- Th2N2BrCl [P21/m, no. 11], under biaxial strain of +3% in the (001) plane: PBEsol conduction-band effective mass 0.71 m0
- NbSnS2Se2 [P3m1]: rev-vdW-DF2 atomic volume 22.8 Å^3/atom
- ScTaO4 (scandium tantalum oxide) [Pmn21, no. 31]: r²SCAN atomic volume 19.5 Å^3/atom
- SnVS2Se2 [P3m1, no. 156], under biaxial strain of +0.8% in the (0001) plane: LDA density of states N(E) averaged over approximately E_F ± 0.2 eV 0.450 states/eV per atom, near-E_F spin polarization 84.11 %, maximum spin magnetic moment on a single atom 1.441 μB
- PbGeSi14 [P-42m, no. 111], under biaxial strain of +1% in the (100) plane: PBE (remark: doubtful: the gap is so narrow that the bands may be crossed or inverted) calculated min. direct gap 0.140 eV
- LiCuHf4S8 (lithium copper hafnium sulfide) [F-43m, no. 216]: SevenNet-l3i5 (machine-learned potential) bulk modulus B_0 77 GPa
- Ba3ZrSn2O9 (barium zirconium tin oxide) [Pmmm, no. 47], in the Pb3ZrSn2O9 lattice: r²SCAN orientationally averaged effective hole mass (harmonic average) 1.853 m0
- GaB5N3P3 [P-6m2, no. 187], P = 2 GPa: HSE06@PBE calculated min. direct gap 0.910 eV
- L12 ScAl3 [Pm-3m], on the lattice of ScGa3: LAK density of states N(E) averaged over approximately E_F ± 0.2 eV 0.267 states/eV per atom
- InGaN2 (indium gallium nitride) [Cm, no. 8], uniaxially strained by -1.5% along [001]: PBEsol conduction-band effective mass 0.08 m0
- SbSeI [Pnma], +2.4% biaxial strain in the (100) plane: HSE06@PBE calculated bandgap energy 1.91 eV [measured: unstrained SbSeI (Pnma): band gap 1.7 eV]
- Ga4Te2SeS, nanosheet, -1% uniaxial strain along the shortest lattice vector: PBE (remark: doubtful) CBM depth below vacuum 3.90 eV